Crystal & Symmetry & Functional & Heat of formation [eV atom⁻¹] & experimental value \\
\hline
NaAlGe & P4/nmm & r²SCAN & -0.26 & - \\
trigonal GeSb$_{4}$Te$_{7}$ & - & r2SCAN+D4 & -0.11 & formation enthalpy = -135.32 kJ/mol (layered tetradymite-like, 298 K, silver-saturated, extrapolated from 455-505 K, EMF of galvanic cells) \\